When Sn on Ga's site with added F near the interface of amorphous SiO2 on amorphous InGaZnO4 (model 2) (2.5 Å into the amorphous InGaZnO4 from interface 1) is calculated with r2SCAN meta-GGA (remark: one site in one model; shallow levels aren't counted), the stable charge q between the valence and conduction band edges of a-InGaZnO4 is 0.00 e.